DFT results

Formula & System & Functional & Remark & Infrared intensity lost (per cell, as that of one line of the same height) [km/mol] \\
\hline
SiO$_2$(101) (α-cristobalite, 4.9 single silanols/nm²) & loss peak (mostly the antisymmetric C-H stretch of CH3 bonded to O) in the infrared difference spectrum (after less before, reacting groups only, field normal to the surface, 20 cm-1 line width) of the step O-Hf(OMe)3* + H2O → O-Hf(OH)(OMe)2* + MeOH (earlier: Hf(OMe)4 monomer binds at O-H and loses OMe as MeOH), A$_{cell}$ = 1.6 nm² & r²SCAN+rVV10 & not checked against measurements; the product may have lower forms & 11 \\